Calculated properties

ωB97M-V/SMD//B3LYP-D4 run on second transition state in the aqueous cleavage of the Ge-O bond of Ge(OH)3-OSiH3 (a cluster model of SiGe's oxide) by water, 6 further explicit waters, in pure water, associative path; at this point: H transfer finished: Wiberg bond index of the Ge–O bond to the leaving group = 0.56, IAO charge on the central Ge atom = 1.73 e, partial charge on the leaving oxygen from intrinsic atomic orbital analysis = -0.99 e